Simulation summary

HfPb<sub>3</sub>O<sub>8</sub> (space group P2, No. 3)
functional: r2SCAN+rVV10
net magnetization: 0.00 μB/atom

ThSi (space group Fm-3m, No. 225)
functional: r2SCAN+rVV10
net magnetization: 0.00 μB/atom

TbP<sub>5</sub>O<sub>14</sub> (space group P2<sub>1</sub>/c, No. 14)
functional: HSE
remark: 4f levels left out
calculated minimum direct band gap: 7.53 eV

Mn<sub>7</sub>SiSb<sub>2</sub> (space group I4mm, No. 107)
functional: r²SCAN
volumetric mass density: 6.67 g/cm3
E<sub>compound</sub> − E<sub>competing</sub> phases: 30 meV/atom
cohesion energy: 3.42 eV per atom
D(E<sub>F</sub>): 0.43 per eV per atom

Sr5Ga6O14 (space group Cmc21)
functional: r²SCAN
volumetric mass density: 4.86 g/cm3
E<sub>compound</sub> − E<sub>competing</sub> phases: 7 meV/atom
cohesion energy: 5.19 eV per atom

AlRhCa (201) (space group Pnma, No. 62)
functional: r²SCAN
surface energy: 1.11 J/m²

Al<sub>2</sub>TiGe (space group P4<sub>2</sub>/mmc, No. 131)
functional: r²SCAN
E<sub>form</sub>: -0.34 eV per atom

Hf12ZrN7 (space group R-3)
functional: r²SCAN
net magnetization: 0.00 μB/atom

AlNi<sub>6</sub>Nb (112) (space group P4/mmm, No. 123), no spin
functional: r²SCAN
surface energy: 2.34 J/m²

Ag4BeAl2Si3O12 (space group P-42c)
functional: HSE
E<sub>form</sub>: -2.18 eV per atom

Y2V2Si3O12 (space group I41/acd)
functional: r2SCAN+U+rVV10
calculated energy gap: 1.79 eV

Sn<sub>2</sub>CdHgLi<sub>4</sub>S<sub>8</sub> (space group P-4, No. 81)
functional: HSE
calculated energy gap: 2.99 eV

BaPbSe2 (space group P21/c)
functional: HSEsol
calculated energy gap: 1.83 eV

Be<sub>2</sub>Si<sub>3</sub>CN<sub>4</sub> (space group F222, No. 22)
functional: HSE
net magnetization: 0.00 μB/atom

lithium niobate-type TiMgO<sub>3</sub>, V<sub>O</sub> (q = 0), O-rich
functional: r²SCAN
formation energy E<sub>f</sub>: 6.50 eV

Zn<sub>27</sub>Sc<sub>26</sub> (space group Pm-3m, No. 221), no spin
functional: r²SCAN
E<sub>form</sub>: -0.37 eV per atom